With r2SCAN+rVV10, we obtain for RbLi2NbS4 in I-42m a field gradient Vzz (Rb) of -0.116 ×10²¹ V/m², a field gradient's asymmetry (Rb) of 0.00, a quadrupole coupling size (Rb) of 0.373 MHz, a highest NQR line (Rb) of 0.187 MHz, a field gradient Vzz (Li) of 0.154 ×10²¹ V/m² and a field gradient's asymmetry (Li) of 0.00. With DFT (r2SCAN), we obtain for AlBe4Np2Si3 in P-4m2, no. 115 a field gradient Vzz (Al) of -3.59 ×10²¹ V/m², a field gradient's asymmetry (Al) of 0.00, a quadrupole coupling size (Al) of 12.7 MHz and a highest NQR line (Al) of 3.82 MHz.